Computed values

1. H-covered Si(001)-2×1 with unrebonded SB steps, reaction SiCl2(g) + H* → SiHCl2* (insertion in a surface bond) at a surface Si atom at a step's edge, 4.73 nm² surface cell: ωB97M-V//r2SCAN+rVV10 (remark: not checked against measurements) activation barrier (from the adsorbed state) 0.78 eV, transition-state energy (relative to the separated reactants) 0.37 eV, reverse barrier 1.91 eV, overall barrier (largest rise from any state to a later one) 0.78 eV
2. perovskite SrTiO3 with 1 Zr for Ti in 4 formula units, (001) film at +2% biaxial strain, space group P1, pseudocubic axes a ≤ b, single domain at 0 K and fixed strain: r2SCAN+rVV10 with PBEsol's Born charges and ε∞ (remark: this method missed its lab check; for one orientation of the dopants; the cell is polar, so this may be a frozen ferroelectric's response; omits the quantum motion that keeps real SrTiO3 non-polar) mean static permittivity 63.2, static permittivity normal to the film 73.7, static permittivity along a 56.3, static permittivity along b 59.6, static permittivity along c 73.8
3. aqueous PO(OH)₂-OPO(OH)₂ + OH⁻ reaction (P–O cleavage, cluster model of phosphosilicate glass), dissociative route in 1 M etchant with 3 extra explicit solvent waters: ωB97M-V/C-PCM//B3LYP-D4 (remark: this method missed its lab check; the change with temperature is unreliable) log10 of the Eyring rate per bond in s⁻¹ (80 °C, 1 mol/L of etchant) -2.2
4. monoclinic GaInO₄Zn in P2/m, vacant In site adjacent to Li replacing Zn (VIn–LiZn), with an ordered cation distribution, In sublattice site surrounded by 6 O at 2.19 Å on average, net spin moment 1 μB when the charge is -1 and 2 μB when it is -2, in a metastable geometry when it is -1: HISS (remark: may be a broken-symmetry spin state; one charge is never the lowest (negative U); this method missed its lab check) transition level above valence band (-1/-2) 1.41 eV, transition level below conduction band (-1/-2) 2.63 eV
5. HfZrO4 in P-1, As on O's site, an ordered alloy, on the 2i site with 1 Hf + 2 Zr + 1 O neighbours at a mean 2.20 Å: r2SCAN with HSE06 band edges (remark: this method missed its lab check on levels) zero phonon line (hole capture at charge -1) 3.35 eV, relaxation energy (hole capture at charge -1) 0.96 eV, mean phonon energy (hole capture at charge -1) 55 meV, lower bound on the Huang Rhys factor (hole capture at charge -1) 17.5, classical barrier to nonradiative capture (hole capture at charge -1) 1.50 eV, emission width at 300 K (hole capture at charge -1) 0.61 eV
6. adsorbate-free W(110), Ru atom (bonded to 4 W of the surface) of reacted RuO4 (split into Ru (on W) and 4 × O (on W)), at a coverage of 0.88/nm²: RPBE ΔSCF on r2SCAN+rVV10 geometries (remark: not checked against measurements; other products may be lower; less sure for a transition metal in a compound) core-level Ru 3d5/2 binding-energy shift (relative to Ru bonded to 4 O in gaseous RuO4, after adding the adsorbate-free surface's work function) -11.25 eV
7. an isolated pair of neutral Ge and Ru atoms, lowest electronic state found, spin-unrestricted: scalar-relativistic MP2 (remark: unlike r2SCAN's) net number of unpaired spins (1.5 Å apart) 0.00, net number of unpaired spins (1.6 Å apart) 0.00, net number of unpaired spins (1.8 Å apart) 0.00
8. bare Co(0001) substrate, ordered monolayer of the amine C4H11N (R-NH2 → RNH2*, R = butyl): r2SCAN+rVV10 on rev-vdW-DF2 geometries (remark: this kind of calculation missed its lab check) packing density with the lowest energy per molecule (out of 3.81, 4.76 and 5.44) 3.81 molecules/nm²
9. monoclinic HfO₂ in P2₁/c, vacancy on the O sublattice, 4-fold coordinated O site, charge state 0, defect density 1e20 cm^-3, isotropic average: HSE06 (partly with r2SCAN force constants) + T-matrix and Boltzmann transport (remark: the same calculation in r2SCAN missed its lab check; the host's anharmonic force constants fit less well than usual; a lower structure may have been missed; this charge state may not be the stable one) reduction of the lattice thermal conductivity at 300 K 5.6 %, added thermal resistivity at 300 K 4.5 m K/kW
10. cubic AlNi in Pm3̄m, Co replacing Al (CoAl), rich conditions defined by equilibrium with the elemental solids or by vacancy formation energies falling to zero, other intermetallic or compound phases disregarded: RPBE on r2SCAN geometries (remark: not checked against measurements) solution energy (Ni-rich, Co from bulk Co) 0.41 eV, solution energy (Al-rich, Co from bulk Co) 1.45 eV
11. bare wurtzite ZnO(10-10), reaction Zn* + 2 HCl(g) + CO(g) → Zn vacancy holding 2 H + ZnCl2(CO)(g) at a top Zn atom (originally bonded to 3 O), 1.34 nm² cell: ωB97M-V//r2SCAN+rVV10 (remark: not checked against measurements) overall reaction energy per atom removed -1.38 eV
12. amorphous Ta2O5 with 4.7 OH per nm², reaction O-H* + Ru(EtCp)2 → O-Ru(EtCp)* + EtCpH (Ru(EtCp)2 = bis(ethylcyclopentadienyl)ruthenium), 1.27 nm² cell: r2SCAN+rVV10 (remark: this method missed its lab check on barriers; one patch of a glass that a learned potential made; the slab has a lower form) activation barrier (from the adsorbed state) 1.54 eV, transition-state energy (relative to the separated reactants) 0.13 eV
13. the reaction CHCHCHC* → CCHCHC* + H* on Si-terminated C49-TiSi2(021) (axes a < c < b): r2SCAN+rVV10//rev-vdW-DF2 (remark: the same calculation in rev-vdW-DF2 missed its lab check) activation barrier from the adsorbed reactant 0.75 eV
14. cubic Cu in Fm3̄m, cleavage fracture on a (111) plane decorated with Ca_Cu substitutional defects, calcium sheet concentration 4.52/nm², equivalent to 1 in every 4 primitive planar cells, neutral supercell, split at an interlayer distance of 2.06 Å: r2SCAN (remark: not checked against measurements) change in the rigid work of separation per Ca atom (from the pure crystal's) -0.86 eV, peak traction (in rigid separation) 16.9 GPa, relative change in the peak traction (from the pure crystal's) -24.1 %
15. compressively strained SiO₂/Si(001) (1.5% biaxial), mean line of the regular Si atoms inside the amorphous SiO2 in a stack: PBEsol ΔSCF on HSE06 geometries (remark: one small model of the interface; includes this model's interface dipole) core-level Si 2p binding energy (from the valence band maximum of Si, calibrated to one measured line) 103.55 eV
16. gaseous GaCl2(OSiH3), name: dichloro(siloxo)gallium: ωB97M-V without VV10//ωB97X-D3(BJ) (remark: not checked against measurements) mean static electronic polarizability 12.3 Å³
17. clean ruthenium (0001) surface, tris(dimethylamino)silane adsorbed on a full inhibitor layer of (dimethylamino)trimethylsilane (bound by SiMe3(NMe2) → SiC5H14N* + ½ H2; 1.9 per nm²), less one molecule per cell,, 1.57 nm² supercell: r2SCAN+rVV10 (remark: not checked against measurements) molecular adsorption energy (negative if bound) -1.61 eV
18. amorphous SiO₂ with a surface OH density of 4.1 nm⁻², band of the antisymmetric deformation of CH3 bonded to Si (4 modes per cell) at the reacting site before the step O-H* + O-SiMe2(NMe2)* → (O)2SiMe2* + HNMe2 (earlier: SiMe2(NMe2)2 binds at O-H and loses NMe2 as HNMe2), cell area 1.5 nm²: PBEsol (remark: such values missed their lab check in r2SCAN+rVV10; one small patch, and a learned potential made the glass) harmonic wavenumber (intensity-weighted mean) 1379 cm-1
19. the reaction HBr* → Br* + H* on Mo(321): r2SCAN+rVV10//rev-vdW-DF2 (remark: not checked against measurements) reaction energy (each species adsorbed separately) -2.99 eV
20. a-Si₃N₄ surface model with 4.3 NH₂ sites and 4.3 NH sites per nm², etch step (*N)3SiF + HF(g) + H2O(g) → (*N)2SiF2 + *NH + H2O(g) (HF breaking the Si-N back bond, with H2O as the proton's relay), at the Si atom initially bonded to one F (1.61 Å) and three N (1.74, 1.74, 1.75 Å), 1.74 Å bond cleaved, 1.16 nm² surface cell: HSE06-D3(BJ)//r2SCAN+rVV10 (remark: r2SCAN+rVV10 missed its lab check on barriers; a lower path may exist; its edge-sharing tetrahedra may be unusually reactive; one patch of a glass that a learned potential made; one site of one small amorphous model; the surface is metastable, as it has a lower form) activation barrier (from the adsorbed state) 2.03 eV, transition-state energy (relative to the separated reactants) 0.82 eV, reverse barrier (from the adsorbed products) 2.53 eV
21. gas-phase ion-pair formation e⁻ + AlMe(nPr) → Al(nPr)⁺ + CH3⁻ + e⁻: ωB97M-V//ωB97X-D3(BJ) (remark: not checked against measurements) thermochemical threshold energy at 0 K 9.05 eV
22. a free-standing (100) film of 10 cation layers cut from tetragonal (P42/nmc) ZrO2, indexed on a 3.6 × 3.6 × 5.2 Å cell, bare: LDA on r2SCAN+rVV10 geometries (remark: not checked against measurements; it may have no barrier to the lower form; only metastable) surface energy (mean of both faces) 1.79 J/m2, energy relative to the bulk monoclinic (P21/c) phase 473.7 meV per cation, magnitude of the difference between its faces' vacuum levels 0.00 eV
23. the reaction C2H2* → 2 CH* on Ir(211): r2SCAN+rVV10//rev-vdW-DF2 (remark: not checked against measurements) reaction energy (each species adsorbed separately) -0.19 eV
24. tetragonal (P42/nmc) Hf0.5Zr0.5O2 with uncompensated vacancies on 1.56% of the O sites, clamped to the polar phase's (111) plane at 0% biaxial strain, in its own lowest orientation, one quasi-random Hf16Zr16O63 cell: r2SCAN+rVV10 volume per cation site 33.22 Å³, mean in-plane stress (positive if tensile) -0.1 GPa